DFT results

* diamond cubic silicon, (H_i–Ag_Si) defect complex, charge +1, spin 1/2, about C1 symmetry, nucleus: Si with 4 Si at 2.33 to 2.36 Å, 6.14 Å from the atom with the most spin: PBEsol on HSE06 geometries N↑ − N↓ in the atom's Voronoi cell 0.032 electrons